{"compound": "heavily Te-doped 4H-SiC (P6_3mc) with 2.78% substitution on the Si sublattice (1.3×10²¹ cm⁻³)", "system": "periodic array of neutral dopants, site beside 4 C (quasi-cubic), at the undoped r2SCAN lattice, third-lowest competing form, site symmetry 3m", "method": "r2SCAN meta-GGA", "remark": "not checked against measurements", "energy relative to the preferred form with site symmetry m [eV]": 0.30, "interatomic distance from Te averaged over its first nearest neighbors (1NN) [Å]": 2.122, "smallest interatomic separation between Te and its nearest neighbors (NN) [Å]": 2.121, "maximum nearest-neighbor (NN) distance d_max of Te [Å]": 2.123, "displacement Δr of Te relative to the host lattice site [Å]": 0.01}
{"compound": "monoclinic β-Ga₂O₃ (C2/m) with 4.17% of the Ga atoms replaced by Al (1.6×10²¹ cm⁻³)", "system": "periodic array of neutral dopants, site beside 6 O, at the undoped r2SCAN lattice, a competing form, moved to the site beside 4 O, site symmetry m", "method": "r2SCAN meta-GGA", "remark": "not checked against measurements", "energy relative to the preferred form with site symmetry m [eV]": 0.06, "interatomic distance from Al averaged over its first nearest neighbors (1NN) [Å]": 1.777, "smallest interatomic separation between Al and its nearest neighbors (NN) [Å]": 1.768, "maximum nearest-neighbor (NN) distance d_max of Al [Å]": 1.802, "displacement Δr of Al relative to the host lattice site [Å]": 0.01}
{"compound": "SnO2 (P42/mnm) with S on 2.08% of the O sites (1.1×10²¹ cm⁻³)", "system": "periodic array of neutral dopants, at the undoped r2SCAN lattice, a competing form, site symmetry mm2", "method": "r2SCAN meta-GGA", "remark": "not checked against measurements", "energy relative to the preferred form with site symmetry m [eV]": 0.07, "interatomic distance from S averaged over its first nearest neighbors (1NN) [Å]": 2.302, "smallest interatomic separation between S and its nearest neighbors (NN) [Å]": 2.282, "maximum nearest-neighbor (NN) distance d_max of S [Å]": 2.312, "displacement Δr of S relative to the host lattice site [Å]": 0.08}
{"compound": "monoclinic β-Ga₂O₃ (C2/m) with 4.17% of the Ga atoms replaced by Sc (1.6×10²¹ cm⁻³)", "system": "periodic array of neutral dopants, site beside 6 O, at the undoped r2SCAN lattice, a competing form, moved to the site beside 4 O, site symmetry m", "method": "r2SCAN meta-GGA", "remark": "not checked against measurements", "energy relative to the preferred form with site symmetry m [eV]": 0.82, "interatomic distance from Sc averaged over its first nearest neighbors (1NN) [Å]": 1.952, "smallest interatomic separation between Sc and its nearest neighbors (NN) [Å]": 1.933, "maximum nearest-neighbor (NN) distance d_max of Sc [Å]": 1.981, "displacement Δr of Sc relative to the host lattice site [Å]": 0.09}
{"compound": "β-Ga2O3 (C2/m) with F on 1.11% of the O sites (6.3×10²⁰ cm⁻³)", "system": "periodic array of neutral dopants, site beside 3 Ga (1 of them tetrahedral), at the undoped r2SCAN lattice, a competing form, moved to the site beside 4 Ga, site symmetry m", "method": "r2SCAN meta-GGA", "remark": "not checked against measurements", "energy relative to the preferred form with site symmetry m [eV]": 0.21, "interatomic distance from F averaged over its first nearest neighbors (1NN) [Å]": 2.187, "smallest interatomic separation between F and its nearest neighbors (NN) [Å]": 1.945, "maximum nearest-neighbor (NN) distance d_max of F [Å]": 2.302, "displacement Δr of F relative to the host lattice site [Å]": 0.16}
{"compound": "crystalline InGaZnO₄ (R3m) at a substitutional W doping level of 3.1×10²¹/cm³ (Zn-site fraction 25%)", "system": "crystal with Ga and Zn in separate layers, periodic array of neutral dopants, at the undoped r2SCAN lattice, a competing form, site symmetry 3m", "method": "r2SCAN meta-GGA", "remark": "not checked against measurements", "energy relative to the preferred form with site symmetry m [eV]": 0.22, "interatomic distance from W averaged over its first nearest neighbors (1NN) [Å]": 2.027, "smallest interatomic separation between W and its nearest neighbors (NN) [Å]": 1.971, "maximum nearest-neighbor (NN) distance d_max of W [Å]": 2.191, "displacement Δr of W relative to the host lattice site [Å]": 0.12, "magnetic moment per impurity atom [μB]": 2.43}
{"compound": "monoclinic β-Ga₂O₃ (C2/m) with 8.33% of the Ga atoms replaced by Sn (3.2×10²¹ cm⁻³)", "system": "periodic array of neutral dopants, site beside 6 O, at the undoped r2SCAN lattice, a competing form, moved to the site beside 4 O, site symmetry m", "method": "r2SCAN meta-GGA", "remark": "not checked against measurements", "energy relative to the preferred form with site symmetry m [eV]": 0.63, "interatomic distance from Sn averaged over its first nearest neighbors (1NN) [Å]": 1.979, "smallest interatomic separation between Sn and its nearest neighbors (NN) [Å]": 1.960, "maximum nearest-neighbor (NN) distance d_max of Sn [Å]": 1.990, "displacement Δr of Sn relative to the host lattice site [Å]": 0.02}